Within HISS, C_{i}-S_{C} in 4H-SiC (on the hexagonal site of C, net spin 1 μB at charge +1 and 0 μB at charge 0, in a metastable form at charge +1) (remark: it has rearranged away from the named sites; one vibration describes it poorly; such barriers missed their lab check, and real ones can be far lower) is found to have a classical capture barrier from the configuration-coordinate curves (hole capture at charge 0) of 0.30 eV and a Marcus capture barrier (hole capture at charge 0) of 0.04 eV.